We ran LDA on a CuPtW(100) slab in P4/nmm (5.5 Å film) and found that its density of states within about 0.2 eV of the Fermi level is 0.659 states/eV per atom. When a Mo13W2(100) slab in P-1 (10.2 Å film) is calculated with HSE06, the density of states within about 0.2 eV of the Fermi level is 0.522 states/eV per atom. We ran HSE06 on the (110) surface of MoIr2Al in P4/mmm (8.0 Å film) and found that its density of states within about 0.2 eV of the Fermi level is 0.489 states/eV per atom. We ran HSE06 on a (100) film of BaInP (about 8 Å thick (on the ordered crystal's own axes)) (remark: doubtful) and found that its density of states within about 0.2 eV of the Fermi level is 0.234 states/eV per atom.